Computed values

tetragonal ordered CaSn<sub>0.5</sub>Si<sub>0.5</sub>P<sub>2</sub> (I-4) by GGA-PBEsol -> ΔE<sub>f</sub> -0.58 eV/atom
orthorhombic SiCoGe (Pnma) by r²SCAN -> ΔE<sub>f</sub> 0.02 eV/atom
C42F28 (P-1) by SevenNet-0+D3(BJ) (machine-learned potential) (remark: doubtful: it relaxed to a cell whose proportions differ from the given one's by over 8%) -> ΔE<sub>f</sub> -0.64 eV/atom
tetragonal AgCu (P4/mmm) by LAK (remark: doubtful: it includes the strain energy of another functional's geometry) -> ΔE<sub>f</sub> 0.18 eV/atom
tetragonal PdNiSi (P4/nmm) by r²SCAN -> ΔE<sub>f</sub> -0.65 eV/atom
tetragonal Nb<sub>8</sub>Re (I4/mmm) by HSE -> ΔE<sub>f</sub> -0.12 eV/atom
orthorhombic LaIrPd (Imma) by r²SCAN+SOC (remark: doubtful: it includes the strain energy of another functional's geometry) -> ΔE<sub>f</sub> -0.76 eV/atom
monoclinic lead thiosilicate (Pb<sub>2</sub>SiS<sub>4</sub>) (P2<sub>1</sub>/m) by MS-B86bl -> ΔE<sub>f</sub> -0.54 eV/atom